{"formula": "1:1 reaction of aqueous [TiO(OH)4]²⁻ with dissolved C2H4O2 yielding [TiO(C2H3O2)(OH)3(H2O)]²⁻", "case": "ligand, in any protonation state: acetate", "xc": "PBE0-D3(BJ)/SMD//B3LYP-D4 with 12 explicit outer waters", "remark": "not checked against measurements, and ωB97M-V/SMD's mean absolute error on binding constants is 1.8 log units", "log_10 K (25 °C)": 4.5}
{"formula": "the aqueous equilibrium [TiO(OH)4]²⁻ + HF ⇌ [TiOF(OH)3]²⁻ + H2O", "xc": "PBE0-D3(BJ)/SMD//B3LYP-D4 with no outer waters", "remark": "not checked against measurements, and ωB97M-V/SMD's mean absolute error on binding constants is 8.1 log units", "log_10 K (25 °C)": 13.1}
{"formula": "the aqueous equilibrium [Zr(OH)4(H2O)2] + C3H6O3 ⇌ [Zr(C3H4O3)(OH)2(H2O)3] + H2O", "case": "ligand, in any protonation state: L-lactate", "xc": "ωB97M-V/SMD//B3LYP-D4 with 12 explicit outer waters plus a DLPNO-CCSD(T) correction found without them", "remark": "not checked against measurements, and ωB97M-V/SMD's mean absolute error on binding constants is 1.8 log units", "log_10 K (25 °C)": 10.7}
{"formula": "aqueous equilibrium [Ti(OH)4(H2O)2] + H3P2O7⁻ + H⁺ ⇌ [TiO(H2P2O7)(H2O)3] + 2 H2O", "case": "ligand, in any protonation state: pyrophosphate", "xc": "r2SCAN-D4/SMD//B3LYP-D4 with no outer waters and a literature proton hydration energy", "remark": "not checked against measurements, and ωB97M-V/SMD's mean absolute error on binding constants is 8.1 log units", "log_10 K (25 °C)": 14.6}
{"formula": "aqueous ligand exchange reaction [MoO4]²⁻ + H4SiO4 → [MoO3(H2SiO4)]²⁻ + H2O", "case": "ligand, in any protonation state: silicate", "xc": "ωB97M-V/SMD//B3LYP-D4 with 12 explicit outer waters", "remark": "not checked against measurements, and ωB97M-V/SMD's mean absolute error on binding constants is 1.8 log units", "log_10 K (25 °C)": -4.0, "standard molar Gibbs energy of reaction at 25 °C [kJ/mol]": 22.8}
{"formula": "aqueous equilibrium [MoO3(OH)]⁻ + H3PO4 + H2O ⇌ [MoO2(HPO4)(OH)(H2O)2]⁻", "case": "ligand, in any protonation state: phosphate", "xc": "ωB97M-V/SMD//B3LYP-D4 with no outer waters", "remark": "not checked against measurements, and ωB97M-V/SMD's mean absolute error on binding constants is 8.1 log units", "log_10 K (25 °C)": 0.7, "standard molar Gibbs energy of reaction at 25 °C [kJ/mol]": -4.0}
{"formula": "the aqueous equilibrium [CrO3Cl]⁻ + Cl⁻ + H⁺ ⇌ [CrO2Cl2(OH)]⁻", "xc": "DLPNO-CCSD(T)/CBS//B3LYP-D4 plus ωB97M-V/SMD solvation with no outer waters and a literature proton hydration energy", "remark": "not checked against measurements, and ωB97M-V/SMD's mean absolute error on binding constants is 8.1 log units; a large T1 diagnostic", "log_10 K (25 °C)": -6.0}
{"formula": "uptake of one C5H9NO4 molecule by [Ti(OH)4(H2O)2](aq) to produce [Ti(C5H7NO4)(OH)2(H2O)](aq) with loss of 3 H2O", "case": "ligand, in any protonation state: L-glutamate", "xc": "ωB97M-V/SMD//B3LYP-D4 with 12 explicit outer waters plus a DLPNO-CCSD(T) correction found without them", "remark": "not checked against measurements, and ωB97M-V/SMD's mean absolute error on binding constants is 1.8 log units", "log_10 K (25 °C)": 5.6}
{"formula": "the aqueous equilibrium [VO2F(OH)]⁻ + HF ⇌ [VO2F2]⁻ + H2O", "xc": "PBE0-D3(BJ)/SMD//B3LYP-D4 with 12 explicit outer waters", "remark": "not checked against measurements, and ωB97M-V/SMD's mean absolute error on binding constants is 1.8 log units", "log_10 K (25 °C)": -0.4}
{"formula": "the aqueous equilibrium [NbOF3(OH)(H2O)]⁻ + HF ⇌ [NbOF4(H2O)]⁻ + H2O", "xc": "ωB97M-V/SMD//B3LYP-D4 with 12 explicit outer waters plus a DLPNO-CCSD(T) correction found without them", "remark": "not checked against measurements, and ωB97M-V/SMD's mean absolute error on binding constants is 1.8 log units", "log_10 K (25 °C)": 6.2}
{"formula": "aqueous complexation of [Ge(OH)4] by C2H2O4 to produce [Ge(C2O4)(OH)2(H2O)2]", "case": "ligand, in any protonation state: oxalate", "xc": "r2SCAN-D4/SMD//B3LYP-D4 with 12 explicit outer waters", "remark": "not checked against measurements, and ωB97M-V/SMD's mean absolute error on binding constants is 1.8 log units", "log_10 K (25 °C)": 4.1}
{"formula": "reaction [TiF3(OH)(H2O)2] + HF ⇌ [TiF4(H2O)2] + H2O in aqueous solution", "xc": "ωB97M-V/SMD//B3LYP-D4 with 12 explicit outer waters", "remark": "not checked against measurements, and ωB97M-V/SMD's mean absolute error on binding constants is 1.8 log units", "log_10 K (25 °C)": 5.3, "standard molar Gibbs energy of reaction at 25 °C [kJ/mol]": -30.3}